Computed values

GLLB-SC run on SnSr₂S₄ (space group Ama2), uniaxial ε_[100] = +2%, ε_⊥ = 0 finished: m_e* = 0.58 m0
GGA-PBEsol run on AlGaInP₃ (space group Imm2), under biaxial strain of +3% in the (001) plane, other dimensions fixed finished: m_e* = 0.11 m0
DFT-LDA run on SnGe₃Se₄ (space group Pm), shear strain of +2.25% between the [010] and [001] directions finished: m_e* = 0.17 m0
GGA-PBE run on In2GaP3 (space group Imm2) finished: m_e* = 0.08 m0